- Ti$_{2}$CaSrO$_{6}$ in I$\bar{4}$2m, No. 121: rSCAN (remark: doubtful: it includes the strain energy of another functional's geometry) ΔH$_{mix}$ relative to SrTiO$_{3}$ (I4/mcm) and CaTiO$_{3}$ (I4/mcm) 7.794 meV per atom
- Ge$_{2}$SbAsTe$_{5}$ in P3m1, No. 156, neutral V$_{Te}$ defect (next to 3 Sb), supercell size: 36 atoms, reference: pure elements: optB88-vdW (remark: doubtful: it includes the strain energy of another functional's geometry) formation enthalpy 1.19 eV
- ordered In$_{0.5}$Al$_{0.5}$N in Cm, No. 8: r2SCAN calculated widest gap in the density of states around E$_{F}$ 1.211 eV, calculated HOMO-LUMO energy gap ΔE$_{HL}$ 1.211 eV [expt.: In0.5Al0.5N (alloy, wurtzite, P63mc): optical gap = 2.56 eV (film, sputtered on sapphire, degenerate n-type 10^20-10^21 cm-3, Burstein-Moss shifted)]
- Al$_{2}$In$_{4}$Se$_{3}$S$_{3}$ in Cm, No. 8: HSE06@PBE calculated VBM–CBM gap 1.89 eV
- ordered Hf$_{0.5}$Ti$_{0.5}$C in P4/mmm, No. 123, (110) surface, t$_{film}$ = 6.7 Å: PBEsol workfunction 4.14 eV
- YAlO3 in R-3c, (11-20) surface, 10.6 Å film: SCAN calculated VBM–CBM gap 4.56 eV
- AgMo in P2$_{1}$/m, No. 11, (010) surface, t$_{film}$ = 8.2 Å: PET-OMat-S (machine-learned potential) specific surface energy 1.71 J m-2
- cubic GaAs, (110) surface, t$_{film}$ = 4.0 Å: PBE (remark: doubtful: it includes the strain energy of another functional's geometry) specific surface energy 0.47 J m-2 [expt.: surface energy = 0.76 J/m² ((110) face, fracture surface energy)]
- MnPSe3 in R-3, sheet, 2 layers: r2SCAN+rVV10 (remark: not the ground state) VBM depth below vacuum 5.11 eV
- face-centered cubic Pd, (001) surface, t$_{film}$ = 7.9 Å: PBEsol workfunction 5.23 eV [expt.: Pd (fcc (A1), Fm-3m): work function = 4.99 eV]
- Al$_{5}$Mo in P$\bar{1}$, No. 2, neutral V$_{Al}$ defect (next to 9 Al and 3 Mo), simulation box of 36 atoms: PBE DOS near E$_{F}$ (about ±0.4 eV) 0.219 states/eV per atom
- In2AlP3 in P3m1, neutral P vacancy (next to 3 Al and 1 In), 24-atom cell: HSE06 calculated widest gap in the density of states around E$_{F}$ 0.504 eV, calculated HOMO-LUMO energy gap ΔE$_{HL}$ 0.000 eV
- Mn$_{2}$Nb$_{4}$TiHfP$_{4}$ in Pm, No. 6: MACE-MPA-0 (machine-learned potential) volume 14.7 A^3/atom
- Ni$_{2}$FeMn in P4/mmm, No. 123: LDA DOS near E$_{F}$ (about ±0.2 eV) 1.229 states/eV per atom, Fermi velocity averaged over the Fermi surface 2.521 10⁵ m/s, electron spin polarization in an energy window around E$_{F}$ -12.87 %, max. atomic spin moment m$_{s}$ 2.827 μ_B
- TaNbC in P3m1, (11-20) surface, 6.2 Å film: r2SCAN calculated VBM–CBM gap 0.00 eV
- SrNi2As2 in I4/mmm, under +3% of biaxial strain in the (001) plane (on the ordered crystal's own axes): PBE DOS near E$_{F}$ (about ±0.4 eV) 0.596 states/eV per atom